Calculated properties

BaLaCuO3 (100) (space group Cmcm) (BaLaCuO3-terminated, with BaLaCuO3 beneath, from the bulk band edges) was studied in DFT-HSE06, where its ionization potential equals 4.34 eV. Lithium at the zinc position in ZnBeSi2N4 (space group I-4) was studied in r2SCAN with HSE06 band edges (remark: further charges may be stable), where its unpaired electron number in the q = 0 state equals 1 and its unpaired electron number in the q = -1 state equals 0.00. MnNb2Se4 (100) (space group C2/m) (terminated by a half layer of Mn, with Se beneath) was studied in DFT-r2SCAN, where its displacement of surface manganese atoms away from the middle of the slab equals -0.47 angstrom. Within DFT-r2SCAN, magnesium at the copper position adjacent to an oxygen monovacancy in cuprite (dicopper oxide) (remark: Mg_Cu–v_O(0) has rearranged away from the named sites) is found to have a complex binding energy for Mg_Cu (q = 0) + V_O (q = 0) ⇌ (Mg_Cu–V_O) (q = 0) (energy released on pairing) of 0.25 eV. Within DFT-HSE06, an oxygen monovacancy in Mg4Nb2O9 (space group P-3c1) (6f site at (0.29, 0, 0.25)) (remark: further charges may be stable) is found to have a (2+/+) level relative to the valence band maximum of 3.18 eV, a (2+/+) level's depth below the conduction band minimum of 2.09 eV, a (+/0) level relative to the valence band maximum of 3.62 eV and a donor ionization energy (+/0) of 1.65 eV. Within DFT-r2SCAN, MnFe4SiB2 (101) (space group I4/mcm) (Fe-terminated, with Si beneath) is found to have a work function φ of 4.24 eV. KSc2F7 (space group Cmmm) was studied in DFT-r2SCAN, where its calculated smallest direct band-gap energy E_g,dir equals 6.59 eV. Chlorine at the selenium position in InSe3 (space group P1) (1a (0.56, 0.9, 0.86), allowed μ_i giving the lowest defect ΔH_f) was studied in r2SCAN+rVV10 with HSE06 band edges, where its defect formation energy of the +1 charge state for E_F at the valence band edge equals 0.31 eV, its defect formation energy of the 0 charge state for E_F at the valence band edge equals 1.42 eV and its defect formation energy of the -1 charge state for E_F at the valence band edge equals 2.25 eV. A neutral Ag vacancy in Ag (space group Fm-3m) (Ag-rich) was studied in DFT-r2SCAN, where its unrelaxed E_form equals 0.89 eV and its change in total magnetization equals 0.0 μ_B. Within r2SCAN+rVV10 with HSE06 band edges, an indium antisite on the selenium site in diindium triselenide (In2Se3) (space group Cc) (4a (0.12, 0.42, 0.35), allowed μ_i giving the lowest defect ΔH_f) (remark: further charges may be stable) is found to have a formation energy for E_F in the middle of the band gap of 1.02 eV. LaV3O9 (111) (space group P2_1/m) (terminated by a half layer of O, with a half layer of O, a half layer of O and O beneath, from the bulk band edges) was studied in DFT-HSE06, where its ionization potential equals 9.10 eV. Hf3AlN (130) (space group Cmcm) (Al-terminated, with 3 Hf beneath) was studied in DFT-r2SCAN, where its surface energy equals 1.95 J/m^2.